Calculated properties

Formula & Space group & Case & Method & Result \\
\hline
LiCNS(010) slab & Pnma, No. 62 & film thickness 9.1 Å & vdW-DF3-opt2 & E$_{vac}$ − E$_{CBM}$ 2.38 eV \\
LaPtPdIn & P-6m2 & (11-20) surface, 4.6 Å film & r2SCAN+SOC & vacuum work function 3.44 eV \\